DFT-LDA run on PtHfS4 (space group No. 10), free-standing 2D crystal, number of layers: 1 (remark: doubtful: the cell's symmetry or starting geometry may have kept it from a lower structure) finished: electron affinity = 5.46 eV
PBEsol+D3(BJ) run on ordered GaSe0.5S0.5 (space group No. 160), free-standing 2D crystal, number of layers: 1 (remark: doubtful) finished: electron affinity = 3.80 eV